DFT results

| crystal | symmetry | case | method | result | observed |
|---|---|---|---|---|---|
| wurtzite CdSe | - | pressure: 6 GPa | WC | theoretical Eg (direct) 0.631 eV | CdSe (α, P63mc) at ambient pressure: band gap 1.74 eV (298 K) |
| K₂NaInF₆ | I4/m | at the lattice parameters of Rb₂NaInF₆ | DFT-LDA | theoretical Eg (direct) 5.137 eV | - |
| CsRbSe | F4̄3m | - | PBEsol+D3(BJ) | theoretical Eg (direct) 2.205 eV | - |
| ZnPbP₂ | I4̄2d | +3% biaxial strain in (001), no Poisson relaxation | HISS | theoretical Eg (direct) 0.655 eV; energy difference ΔE with respect to the unstrained lattice 19.98 meV/atom; ⟨σ∥⟩ (tension positive) 4.444 GPa | - |